With r2SCAN+rVV10, we obtain for Sr(ClO4)2·4H2O [P-1] a principal component of the electric field gradient at the strontium site of 4.85 ×10²¹ V/m², an electric field gradient asymmetry η at the strontium nucleus of 0.37, a Sr quadrupolar coupling constant CQ (absolute value) of 35.8 MHz and a Sr NQR frequency ν_NQR (highest line) of 5.89 MHz.

Calculations on Ba2 In4 Pd1 Rh1 [Amm2, No. 38] with DFT-r2SCAN yield a principal component of the electric field gradient at the rhodium site of 8.07 ×10²¹ V/m², an electric field gradient asymmetry η at the rhodium nucleus of 0.20, a principal component of the electric field gradient at the palladium site of 9.50 ×10²¹ V/m², an electric field gradient asymmetry η at the palladium nucleus of 0.06, a Pd quadrupolar coupling constant CQ (absolute value) of 152 MHz and a Pd NQR frequency ν_NQR (highest line) of 45.4 MHz.

With DFT-r2SCAN, we obtain for Al1 Mo1 Pt6 [P4/mmm, No. 123] a principal component of the electric field gradient at the molybdenum site of -1.18 ×10²¹ V/m², an electric field gradient asymmetry η at the molybdenum nucleus of 0.00, a Mo quadrupolar coupling constant CQ (absolute value) of 0.630 MHz, a Mo NQR frequency ν_NQR (highest line) of 0.189 MHz, a principal component of the electric field gradient at the aluminum site of -0.05 ×10²¹ V/m² and an electric field gradient asymmetry η at the aluminum nucleus of 0.00.

With r2SCAN+U, we obtain for Ca3 Fe2 Hf2 O12 Si1 [I4_1/acd, No. 142] a principal component of the electric field gradient at the silicon site of -0.90 ×10²¹ V/m² and an electric field gradient asymmetry η at the silicon nucleus of 0.00.

With DFT-r2SCAN, we obtain for Au1 Co1 Pd1 Pt1 [P4mm, No. 99] a principal component of the electric field gradient at the cobalt site of -5.21 ×10²¹ V/m², an electric field gradient asymmetry η at the cobalt nucleus of 0.00, a Co quadrupolar coupling constant CQ (absolute value) of 52.9 MHz, a Co NQR frequency ν_NQR (highest line) of 11.3 MHz, a principal component of the electric field gradient at the palladium site of 2.24 ×10²¹ V/m² and an electric field gradient asymmetry η at the palladium nucleus of 0.00.

With DFT-r2SCAN, we obtain for Ba1 F12 Hg4 [Im-3m, No. 229] a principal component of the electric field gradient at the barium site of 0.00 ×10²¹ V/m², a principal component of the electric field gradient at the fluorine site of 18.3 ×10²¹ V/m² and an electric field gradient asymmetry η at the fluorine nucleus of 0.16.

With DFT-r2SCAN, we obtain for C1 P2 Se3 Y6 [C2/m, No. 12] a principal component of the electric field gradient at the carbon site of -0.47 ×10²¹ V/m², an electric field gradient asymmetry η at the carbon nucleus of 0.07, a principal component of the electric field gradient at the phosphorus site of -0.38 ×10²¹ V/m² and an electric field gradient asymmetry η at the phosphorus nucleus of 0.71.

With DFT-r2SCAN, we obtain for CaCoIn4 [Pmma] a principal component of the electric field gradient at the calcium site of -1.84 ×10²¹ V/m², an electric field gradient asymmetry η at the calcium nucleus of 0.91, a Ca quadrupolar coupling constant CQ (absolute value) of 1.81 MHz, a Ca NQR frequency ν_NQR (highest line) of 0.355 MHz, a principal component of the electric field gradient at the cobalt site of -0.56 ×10²¹ V/m² and an electric field gradient asymmetry η at the cobalt nucleus of 0.91.

Calculations on Ge1 La1 Ni1 [I4_1md, No. 109] with DFT-r2SCAN yield a principal component of the electric field gradient at the lanthanum site of -5.12 ×10²¹ V/m², an electric field gradient asymmetry η at the lanthanum nucleus of 0.62, a La quadrupolar coupling constant CQ (absolute value) of 25.5 MHz, a La NQR frequency ν_NQR (highest line) of 5.24 MHz, a principal component of the electric field gradient at the nickel site of 5.93 ×10²¹ V/m² and an electric field gradient asymmetry η at the nickel nucleus of 0.22.

With DFT-r2SCAN, we obtain for Ba3 Mg1 O9 Tc2 [P-3m1, No. 164] a principal component of the electric field gradient at the magnesium site of -0.17 ×10²¹ V/m², an electric field gradient asymmetry η at the magnesium nucleus of 0.38, a Mg quadrupolar coupling constant CQ (absolute value) of 0.819 MHz, a Mg NQR frequency ν_NQR (highest line) of 0.239 MHz, a principal component of the electric field gradient at the technetium site of 4.63 ×10²¹ V/m² and an electric field gradient asymmetry η at the technetium nucleus of 0.12.

With r2SCAN+U, we obtain for Co1 Cu1 F6 Tl2 [I4/mmm, No. 139] a principal component of the electric field gradient at the thallium site of -1.37 ×10²¹ V/m², an electric field gradient asymmetry η at the thallium nucleus of 0.09, a principal component of the electric field gradient at the copper site of 24.7 ×10²¹ V/m², an electric field gradient asymmetry η at the copper nucleus of 0.01, a Cu quadrupolar coupling constant CQ (absolute value) of 131 MHz and a Cu NQR frequency ν_NQR (highest line) of 65.7 MHz.

With DFT-r2SCAN, we obtain for B1 Mg1 Ni1 Rh2 [P4/mmm, No. 123] a principal component of the electric field gradient at the magnesium site of -0.61 ×10²¹ V/m², an electric field gradient asymmetry η at the magnesium nucleus of 0.00, a Mg quadrupolar coupling constant CQ (absolute value) of 2.96 MHz, a Mg NQR frequency ν_NQR (highest line) of 0.887 MHz, a principal component of the electric field gradient at the nickel site of 0.18 ×10²¹ V/m² and an electric field gradient asymmetry η at the nickel nucleus of 0.00.

Calculations on Mg8Au2Sn [Cm] with DFT-r2SCAN yield a principal component of the electric field gradient at the tin site of 3.42 ×10²¹ V/m² and an electric field gradient asymmetry η at the tin nucleus of 0.35.

With DFT-r2SCAN, we obtain for Mn2 Pd2 Pt1 [Immm, No. 71] a principal component of the electric field gradient at the manganese site of -1.82 ×10²¹ V/m², an electric field gradient asymmetry η at the manganese nucleus of 0.62, a Mn quadrupolar coupling constant CQ (absolute value) of 14.6 MHz, a Mn NQR frequency ν_NQR (highest line) of 4.10 MHz, a principal component of the electric field gradient at the palladium site of 2.29 ×10²¹ V/m² and an electric field gradient asymmetry η at the palladium nucleus of 0.31.

Calculations on Ca1 Ge3 Nb1 [P6_3/mmc, No. 194] with DFT-r2SCAN yield a principal component of the electric field gradient at the calcium site of 0.48 ×10²¹ V/m², an electric field gradient asymmetry η at the calcium nucleus of 0.00, a Ca quadrupolar coupling constant CQ (absolute value) of 0.475 MHz, a Ca NQR frequency ν_NQR (highest line) of 0.102 MHz, a principal component of the electric field gradient at the niobium site of -7.37 ×10²¹ V/m² and an electric field gradient asymmetry η at the niobium nucleus of 0.00.

With DFT-r2SCAN, we obtain for Ca5 Ga6 Y1 [Immm, No. 71] a principal component of the electric field gradient at the yttrium site of -2.31 ×10²¹ V/m² and an electric field gradient asymmetry η at the yttrium nucleus of 0.53.